Computed values

Formula & System & Theory & Remark & Desorption energy of the etching product [eV] \\
\hline
α-AlF3(01-12) at its sixfold-coordinated site & reaction Al(Me2amd)2* + F* → Al vacancy + AlF(Me2amd)2(g) (Me2amd = N,N'-dimethylacetamidinate) at a top Al atom (originally bonded to 6 F), surface unit cell of 1.92 nm² & ωB97M-V//r2SCAN+rVV10 & not checked against measurements; a state may be metastable & 5.16 \\
β-ZrF4 (100) surface & reaction Zr(OH)* + 3 F* → Zr vacancy + ZrF3(OH)(g) at a top Zr atom (originally bonded to 6 F), surface unit cell of 1.54 nm² & r2SCAN+rVV10 & not checked against measurements & 3.71 \\
surface-fluorinated monoclinic HfO2(-111) (F coverage: 18.3 atoms/nm²) & reaction Hf(OH)4* → Hf vacancy + Hf(OH)4(g) at a top Hf atom (originally bonded to 6 F; already out on the surface, 6.3 Å from its lattice site), rebuilt surface, 1.31 nm² simulation cell & r2SCAN+rVV10 & not checked against measurements; a state is an ion pair, not a neutral adsorbed molecule; a state may be metastable; includes a rearrangement of the surface; the surface has many rebuilt forms, and lower ones may exist; the surface is metastable, as it has a lower form & 4.20 \\